Simulation summary

When monoclinic (P21/c) ZrO2 with Ge on 6.25% of the cation sites (clamped to the polar phase's (111) plane at 0% biaxial strain, in its own lowest orientation, one quasi-random Zr30Ge2O64 cell) is calculated with r²SCAN+rVV10 (remark: the monoclinic phase is strongly distorted), the effective coordination number of Ge is 5.2, the mean bond length of Ge is 1.904 Å, the effective coordination number of Zr is 6.1, the mean bond length of Zr is 2.125 Å, the effective coordination number of O is 3.0 and the mean bond length of O is 2.107 Å.
We ran ωB97M-V/C-PCM//B3LYP-D4 with no outer waters and a literature proton hydration energy on H₂CO₃(aq) ⇌ H⁺(aq) + HCO₃⁻(aq) (ligand, in any protonation state: carbonate) (remark: the same calculation in ωB97M-V/SMD missed its lab check) and found that its pKa at 25 °C is 4.1.
We ran HSE06 on vacancy-mediated calcium diffusion on the aluminum sublattice in wurtzite aluminium nitride (path: the lowest for long-range travel within one plane, charge -4) (remark: the pair may not be bound; not checked against measurements) and found that its lowest principal value of the saddle's elastic dipole less the ground state's orientation average (positive if it expands the crystal) is -12.8 eV, its middle principal value of the saddle's elastic dipole less the ground state's orientation average (positive if it expands the crystal) is 0.5 eV and its highest principal value of the saddle's elastic dipole less the ground state's orientation average (positive if it expands the crystal) is 6.1 eV.
When an ordered monolayer of the amine C6H7N (R-NH2 → RNH2*, R = phenyl) on clean W(110) (2-molecule cell, 4.72 molecules/nm²) is calculated with rev-vdW-DF2 (remark: this kind of calculation missed its lab check; such tilts were far too large), the mean tilt of the tails from the surface normal is 34 degrees.
When an O atom (bonded to 1 In, 1 Ga and 1 Zn; 3.12 Å from the defect) at an O vacancy (charge 0; the missing O was bonded to 2 In, 1 Ga and 1 Zn; nearest metals Ga at 1.6 Å, Zn at 1.7 Å, In at 2.5 Å, In at 3.2 Å and Ga at 3.8 Å) in low-density amorphous structure of InGaZnO₄ at 5.24 grams per cubic centimetre is calculated with r2SCAN (remark: not checked against measurements; a learned potential made the glass; with the core hole its sign may differ), the initial-state O 1s binding-energy shift (relative to its element's mean in the defect-free film) is 0.34 eV and the initial-state O 1s binding-energy shift (relative to the same atom without the defect) is 0.08 eV.
When interstitial Fe in diamond cubic Si [Fd-3m] (neutral, 2 unpaired electrons) is calculated with HSE06 (partly with r²SCAN force constants) + T-matrix and Boltzmann transport (remark: the same calculation in r2SCAN missed its lab check; leaves out scattering by the defect's spin or reorientation; from a small supercell, whose images affect the defect strongly), the threshold defect concentration (lowering the lattice thermal conductivity at 300 K by 10%) is 7.8e+18 cm⁻³ and the threshold defect concentration (lowering the lattice thermal conductivity at 300 K by 50%) is 1.4e+20 cm⁻³.
We ran r²SCAN ΔSCF on r²SCAN+rVV10 geometries on a C atom (bonded to O and 2 C) of intact adsorbed acetone on Ir(111), with a quarter layer of O in fcc hollows (2×2) (coverage 0.98 per nm²) and found that its core-level C 1s binding energy (from the Fermi level, calibrated to one measured line) is 286.01 eV.
When N on O's site in anatase TiO2 [I41/amd] (in the growth that favours it most, with chemical potentials relative to the elements of -1.03 eV for N and -3.57 eV for O) is calculated with r²SCAN with HSE06 band edges (remark: not checked against measurements), the formation energy with Fermi level in mid gap is 1.95 eV.
We ran HSE06 on the Pt_Si defect in zinc-blende GeSi (each chemical potential set to the energy per atom of the pure element) (remark: a hybrid suits this metal reservoir poorly; not checked against measurements) and found that its formation energy with Fermi level in mid gap is 0.74 eV, its most stable charge with Fermi level in mid gap is 0.00 e, its formation energy with Fermi level at valence band top (charge +1) is 0.51 eV, its formation energy with Fermi level at valence band top (charge 0) is 0.74 eV and its formation energy with Fermi level at valence band top (charge -1) is 1.52 eV.
When polar Pca2₁ orthorhombic HfO₂ ((011) film, 0% biaxial strain, homogeneous switching via Pbcm with O crossing the cation planes) is calculated with LDA (remark: not checked against measurements), the switching barrier is 170.4 meV per formula unit and the spontaneous polarization (half the charge switched along c) is 67.4 μC/cm².
We ran PBEsol ΔSCF on r²SCAN+rVV10 geometries on a surface Rh atom (bonded to H and 9 Rh; level with the adsorbate-free surface's top heavy atom; one of 6 alike) beside reacted SiH3(NiPr2) (split into C6H14NSi (on Rh) and 3 × H (on Rh)) on clean Rh(111) (areal coverage of 1.01 per square nanometer) (remark: its lab check passed, but had no case like this; other products may be lower) and found that its core-level Rh 3d5/2 binding energy (from the Fermi level, calibrated to one measured line) is 306.81 eV and its core-level Rh 3d5/2 binding-energy shift (relative to the substrate's own line) is -0.40 eV.
We ran ωB97M-V/SMD//B3LYP-D4 on the aqueous Si(OH)₂F-OSi(OH)₃ + HF reaction (Si–O cleavage, SiO₂ cluster model) (3 added explicit waters, c(etchant) = 1 mol/L, along the associative path) (remark: this method missed its lab check) and found that its electronic energy of the reactant complex relative to the separated reactants is -56.5 kJ/mol, its electronic energy of the first transition state relative to the separated reactants (Si-F forms) is -38.0 kJ/mol, its electronic energy of the first intermediate relative to the separated reactants (adduct) is -61.1 kJ/mol, its electronic energy of the second transition state relative to the separated reactants (H transfer) is -40.0 kJ/mol, its electronic energy of the second intermediate relative to the separated reactants (adduct) is -42.4 kJ/mol and its electronic energy of the third transition state relative to the separated reactants (Si-O breaks) is -39.7 kJ/mol.
When the reaction CNH* → CN* + H* on Al/Sc-terminated Al3Sc(111) is calculated with optB88-vdW//rev-vdW-DF2 (remark: the same calculation in rev-vdW-DF2 missed its lab check), the activation barrier from the adsorbed reactant is 1.01 eV.
When an O atom (bonded to 3 Ga; 2.70 Å from the defect) at interstitial H (charge -1; as a hydroxyl; nearest metals Ga at 2.4 Å, Ga at 2.7 Å, Ga at 2.8 Å, Ga at 2.9 Å and Ga at 3.1 Å) in non-crystalline Ga₂O₃ is calculated with r2SCAN (remark: not checked against measurements; a learned potential made the glass; metals trap two of the electrons, and in HSE06 such forms are almost never as stable as charge +1; without the cell's charged background, about 0.2 eV higher per unit of positive charge; with the core hole its sign may differ), the initial-state O 1s binding-energy shift (relative to its element's mean in the defect-free film) is 0.23 eV and the initial-state O 1s binding-energy shift (relative to the same atom without the defect) is -0.07 eV.
When gaseous TeO2Cl⁻ (singlet, anion of: chlorodioxotellurium) is calculated with ωB97X-D3(BJ), the zero-point energy is 0.167 eV.
When the gas-phase electron-impact dissociative ionization e + Si(CF₃)F₂ → SiF₂⁺ + CF₃ + 2e is calculated with CCSD(T)//ωB97X-D3(BJ) (remark: not checked against measurements), the thermochemical threshold energy at 0 K is 12.16 eV.
When the Al adatom on Al-terminated θ-CuAl2(110) (top atoms shifted to the lowest form found in the cut's own cell) is calculated with r²SCAN + transition-state theory with r²SCAN vibrations (remark: this method missed its lab check on pure metals' adatoms), the log10 of the defect's own diffusion coefficient in cm²/s at 300 °C (along [1-11]) is -8.8, the log10 of the surface mass-transport diffusivity δD in cm³/s at 100 °C (along [1-11], stoichiometric crystal) is -24.9, the log10 of the surface mass-transport diffusivity δD in cm³/s at 300 °C (along [1-11], stoichiometric crystal) is -20.2 and the log10 of the surface mass-transport diffusivity δD in cm³/s at 400 °C (along [1-11], stoichiometric crystal) is -18.8.
We ran RPBE on rescaled rev-vdW-DF2 geometries on the P_Ni substitutional defect 0.7 Å beneath the Ni-terminated (100) surface of δ-Ni₂Si (c > a > b cell setting) (remark: the same calculation in rev-vdW-DF2 missed its lab check on pure metals) and found that its segregation energy (from the like site 3.8 Å deep, negative if this site is favored) is -0.65 eV.
We ran r²SCAN+rVV10 on a wurtzite-phase AlN(0001) film with top and bottom TiN(110) electrodes shorted together (8 cation planes thick, rock-salt TiN strained to fit the film, abrupt single-domain model, at the interface that the polarization points away from) (remark: not checked against measurements; the electrode is strained by up to 6.0%) and found that its areal density of contacts from the film's N to the electrode's Ti is 10.8 per nm², its shortest length of contacts from the film's N to the electrode's Ti is 1.98 Å, its mean length of contacts from the film's N to the electrode's Ti is 2.19 Å, its areal density of contacts from the film's Al to the electrode's Ti is 16.8 per nm², its shortest length of contacts from the film's Al to the electrode's Ti is 2.70 Å and its mean length of contacts from the film's Al to the electrode's Ti is 3.04 Å.
When Hf grown pseudomorphically on the clean TaC(100) surface is calculated with PBEsol (remark: the same calculation in r2SCAN+rVV10 missed its lab check on wetting), the energy per atom to add monolayer 1 from the unstrained bulk metal (negative if it wets) is -0.11 eV, the energy per atom to add monolayer 2 from the unstrained bulk metal is -0.16 eV, the energy per atom to add monolayer 3 from the unstrained bulk metal is 0.05 eV, the change in surface energy from the first monolayer, against the bulk metal is -0.18 J/m² and the binding energy per atom of the first monolayer against free atoms (positive if bound) is 7.17 eV.
We ran PBE0-D3(BJ)//ωB97X-D3(BJ) on gas-phase OH⁺ formation via e⁻ + SO(OH) → SO + OH⁺ + 2e⁻ (remark: not checked against measurements) and found that its thermochemical threshold energy at 0 K is 15.82 eV.
When TiO₂:Gd (rutile, 2 Gd_Ti + 1 V_O in 8 f.u.) (energetically most favorable arrangement found, stress-free (C2), referred to the ideal rutile cell with a ≤ b) is calculated with r²SCAN+rVV10 (remark: not checked against measurements), the lattice constant a is 4.767 Å, the lattice constant b is 4.767 Å, the lattice constant c is 3.158 Å, the volume per formula unit is 35.63 Å³ and the largest deviation of a cell angle from 90° is 6.8 degrees.
We ran LDA on In-doped zinc-blende Al₀.₆₇Sc₀.₃₃N (2.08% of cations replaced) (cell and ions relaxed to zero stress, single Al₃₁Sc₁₆InN₄₈ SQS cell) (remark: not checked against measurements) and found that its energy relative to the wurtzite phase is 99.2 meV per formula unit.
We ran r²SCAN+rVV10 on the etch step *Al + *OH + HBr(g) → *Al-Br + H2O(g) (HBr turning OH into H2O) on amorphous Al₂O₃ surface bearing 7.2 OH per square nanometre (1.11 nm² surface cell) (remark: one patch of a glass that a learned potential made; other bonds change too; the surface is metastable, as it has a lower form) and found that its length of the new Al-Br bond in the product is 2.31 Å.